First-principles data

Σ77 (645)[11-2] symmetric tilt grain boundary in CsCl-type RuAl / PBEsol + Landauer transport (remark: the same calculation in r2SCAN missed its lab check on pure metals' clean boundaries) / specific resistance 1.15 fΩ m² / mean electron reflection probability 61.4 % / Landauer conductance per area 0.5353 ×10¹⁵ S/m²
β-Si3N4(0001) with NH2 and NH coverages of 6.0 and 6.0 nm⁻², etch step (*N)2(*NH)Si(OH) + H2O(g) → (*N)2Si(OH)2···*NH2 (H2O adding across the Si-N back bond (to *NH)), 1.50 nm² slab model / HSE06-D3(BJ)//r2SCAN+rVV10 (remark: not checked against measurements) / adsorption energy before reaction (negative if bound) -0.53 eV / reaction energy (from the separated reactants to the product) 1.08 eV
zincblende cadmium(II) sulfide, Ta_Cd / r²SCAN / distance from the Ta atom to its nearest neighbour, S (charge +1) 2.42 Å / displacement of the Ta atom from the lattice site (charge +1) 0.02 Å
amorphous Ga2O3 (a-Ga2O3), O atom (neighbours Ga at 1.86 Å (which has 5 O), Ga at 1.90 Å (5 O), Ga at 1.91 Å (4 O)), pristine, quenched model 1, 1 eV broadening, energies calibrated against the measured ZnO peak / r2SCAN with a full core hole (remark: not checked against measurements; a learned potential made the glass) / peak cross-section of the O K-edge absorption (1st of 3 peaks) 1.46 Mb / peak cross-section of the O K-edge absorption (2nd of 3 peaks) 0.84 Mb / peak cross-section of the O K-edge absorption (3rd of 3 peaks) 0.76 Mb
SiI3 adsorbate on the silicon-terminated (112) face of tetragonal-phase WSi2 / rev-vdW-DF2 / shortest bond from adsorbate Si to surface Si 2.35 Å / longest I-Si bond length within the adsorbate 2.49 Å
Y-doped wurtzite AlN with Y on 33.3% of cation sites, fully relaxed, one Al32Y16N48 SQS, uniform switching through the layered hexagonal (P6_3/mmc) structure / GGA-PBEsol (remark: not checked against measurements) / switching barrier 166.6 meV per formula unit / energy of the reversed state relative to the start, with the dopants left in place 1.2 meV per formula unit
Mg and Zr co-doped wurtzite AlN (16.7% and 16.7% of cation sites, respectively), (0001) layer biaxially strained by +1%, one quasi-random Al32Mg8Zr8N48 structure, one polar domain / GGA-PBEsol (remark: not checked against measurements) / piezoelectric constant e33 2.86 C/m² / piezoelectric constant e31 -0.70 C/m² / piezoelectric constant e15 -0.25 C/m² / piezoelectric constant e31,f of a clamped film -2.55 C/m²
O2 as a molecular interstitial in an amorphous InGaZnO4 model obtained by cooling at 270 K ps⁻¹, void-adjacent site where it sits as triplet O2 in charge state 0, neither O bonded to a metal, E_F at the CBM, relative to O2 gas / HSE06 (relaxed in HSE06) (remark: a learned potential made the glass; not checked against measurements, and a related check on crystals missed; without dispersion; one site in one model; includes a lasting rearrangement of the glass) / formation energy (charge -1) -0.26 eV / formation energy (charge -2) -1.20 eV